{"compound": "Ga2GeSe", "space_group": "I-42d", "system": "(101) surface, ending in half a plane of Ga over Se, from the bulk band edges", "method": "hybrid DFT (HSE06)", "ionization potential [eV]": 5.22}
{"compound": "TmFeO3", "space_group": "Pnma", "system": "(001) surface, ending in 2 O over O, from the bulk band edges", "method": "r²SCAN+U", "remark": "4f levels left out", "ionization potential [eV]": 6.04}
{"compound": "CuBC4N4 (copper(I) tetracyanoborate)", "space_group": "P-43m, No. 215", "system": "(2 1 1) face, top layer 2 N, then 2 C (out of 3 C), CuBCN and 2 N, from the bulk band edges", "method": "hybrid DFT (HSE06)", "ionization potential [eV]": 8.46}
{"compound": "(1 0 0)-oriented orthorhombic lanthanum orthotantalate surface", "system": "top layer LaTaO4, then LaTaO4, from the bulk band edges", "method": "hybrid DFT (HSE06)", "ionization potential [eV]": 6.82}
{"compound": "(1 0 0)-oriented La2TiVN5 surface", "space_group": "Cmc21, No. 36", "system": "top layer La2TiVN5, then La2TiVN5, from the bulk band edges", "method": "hybrid DFT (HSE06)", "ionization potential [eV]": 3.69}
{"compound": "Mg2Sn2As3P", "space_group": "C2", "system": "(100) surface, ending in half a plane of As over MgSn, from the bulk band edges", "method": "r²SCAN+rVV10", "ionization potential [eV]": 5.43}
{"compound": "Ca2RuO4 (dicalcium ruthenate)", "space_group": "Pbca, No. 61", "system": "(1 0 0) face, top layer O, then O and Ca2Ru, from the bulk band edges", "method": "hybrid DFT (HSE06)", "ionization potential [eV]": 5.01}
{"compound": "(0 1 0)-oriented MgCd2Se3 surface", "space_group": "Imm2, No. 44", "system": "top layer CdSe, then MgSe, from the bulk band edges", "method": "r²SCAN+rVV10", "ionization potential [eV]": 6.36}